| Formula | System | Theory | Remark | ⁶⁷Zn quadrupolar coupling constant C_Q [MHz] | Quadrupolar asymmetry |
|---|---|---|---|---|---|
| Ga-Zn-O in the amorphous phase (Ga:Zn at. ratio 1:2) | Zn atom (bonded to 5 O; to 4 O without the defect; 3.50 Å from the defect) at an O vacancy holding one H (charge -1; as H on metal; the missing O was bonded to 1 Ga and 3 Zn; nearest metals Ga at 1.8 Å, Zn at 2.1 Å, Zn at 2.2 Å, Zn at 2.8 Å and Zn at 3.2 Å) | r²SCAN | such values missed their lab check; a learned potential made the glass; metals trap two of the electrons, and in HSE06 such forms are almost never as stable as charge +1 | -17.5 | 0.20 |